compound & space group & method & result \\
\hline
Au2Cu3Si & Cm & r²SCAN & perceptual lightness L* 83; CIE a* 3; color parameter b* 5; chroma in the CIE L*a*b* colour space 6 \\
Al2CaF4H2MnNa2O10P2 & P-1 & r²SCAN+U & mean Bader charge on sodium atoms 0.91 e; mean Bader charge on calcium atoms 1.68 e; mean Bader charge on manganese atoms 1.63 e; mean Bader charge on aluminum atoms 2.62 e; mean Bader charge on hydrogen atoms 0.62 e; mean Bader charge on phosphorus atoms 3.88 e \\
RhSi3V12 & Pmmm & r²SCAN & DOS at the Fermi level 0.91 per eV per atom \\
AsNiTe & Pmn2_1 & r²SCAN & NN Ni–As separation 2.41 Å; NN Ni–Te separation 2.56 Å \\
CeRb2S4Th & P2/m & r²SCAN+rVV10 & NN Th–S separation 2.82 Å; NN Ce–S separation 2.89 Å; NN Rb–S separation 3.28 Å \\
MoPt4Ti5 & P4/mmm & r²SCAN & mean Bader charge on titanium atoms 1.42 e; mean Bader charge on molybdenum atoms -0.94 e; mean Bader charge on platinum atoms -1.55 e \\
Ca2LaN4V & Pmn2_1 & r²SCAN & hole mass along the a-axis 0.96 mₑ; hole effective mass along the c axis 2.2 mₑ; hole effective mass along the b axis 8.3 mₑ \\
Ag2Se3Sn & Fdd2 & r²SCAN+rVV10 & mean Bader charge on silver atoms 0.31 e; mean Bader charge on tin atoms 1.24 e; mean Bader charge on selenium atoms -0.62 e \\